formula; symmetry; method; result
FeSCl7; P2_1/c, #14; DFT-HSE06; calculated direct band gap 3.64 eV
Mg6RhPd; I4/mmm, #139; DFT-r2SCAN; "reflectance at 450 nm 68 %; reflectance at 550 nm 62 %; reflectance at 633 nm 63 %; reflectance at 650 nm 65 %"